First-principles data

- AuAgCs2Cl2Br4(100) slab in I4/mmm, 3.8 Å film: hybrid DFT (HSE06) E_vac − E_CBM 4.67 eV
- ZnLiNaTe2(11-20) slab in P3m1, 8.8 Å film: DFT (r2SCAN) E_vac − E_CBM 2.84 eV
- NbAlO4(001) slab in P2/c, 12.2 Å film: TASK E_vac − E_CBM 3.03 eV
- MgPb4S4Se in Imm2, (100) surface, 4.1 Å film: DFT (LDA) E_vac − E_CBM 3.12 eV
- PbSeO4(001) slab in P21/c, 10.5 Å film: r2SCAN+rVV10 E_vac − E_CBM 3.74 eV
- PbFrCO3F(11-20) slab in P-6m2, 10.8 Å film: N12-SX E_vac − E_CBM 1.30 eV
- NiSeS in P213, (001) surface, 11.3 Å film: HISS (remark: doubtful) E_vac − E_CBM 4.85 eV
- anatase (TiO2), (110) face, 5.3 Å film: DFT (LDA) E_vac − E_CBM 4.67 eV [experiment: TiO2 (anatase, I41/amd): electron affinity 3.9 eV]
- Zn2CaSrSi2(11-20) slab in P-3m1, 8.4 Å film: DFT (r2SCAN) E_vac − E_CBM 3.08 eV
- PbO2 in Pnma, (100) surface, 4.1 Å film: hybrid DFT (HSE06) (remark: doubtful: this k-mesh is coarse for a metal) E_vac − E_CBM 6.86 eV
- NiK2O2(110) slab in I4/mmm, 8.3 Å film: DFT-PBEsol E_vac − E_CBM 3.09 eV
- Mg2HgZn2Te5 in Imm2, (100) surface, 4.4 Å film: hybrid DFT (HSE06) E_vac − E_CBM 3.00 eV
- SiS, two-dimensional structure: hybrid DFT (HSE06) E_vac − E_CBM 4.52 eV
- Ga2TeSe in C2/m, two-dimensional structure, 1 layer: MS0 E_vac − E_CBM 3.87 eV
- AuAg3S2(010) slab in Ibam, 6.3 Å film: MS1 E_vac − E_CBM 3.01 eV
- ZrSn2S2Se4 in C2/m, sheet, 2 layers: r2SCAN+D3(BJ) E_vac − E_CBM 5.64 eV